crystal & symmetry & system & functional & remark & isotropic hyperfine coupling constant a_iso for ¹¹⁵In [MHz] & b(¹¹⁵In) (A∥ = a + 2b) [MHz] \\
\hline
IGZO & No. 10 & O interstitial (O_i), Ga and Zn ordered in rows, charge -1, spin 1/2, about Cs symmetry, nucleus: In with 6 O at 2.12 to 2.24 Å, 5.96 Å from the atom with the most spin, mean of 2 alike & PBEsol on HSE06 geometries & this charge is never the stable one; the state is in doubt; the isotropic part lacks core polarization & -3.73 & 1.57 \\
c-indium oxide & - & O interstitial (O_i), charge +1, spin 1/2, about C1 symmetry, nucleus: In with 6 O at 2.08 to 2.21 Å, 3.15 Å from the atom with the most spin & PBEsol on HSE06 geometries & the isotropic part lacks core polarization & -33.4 & -0.28 \\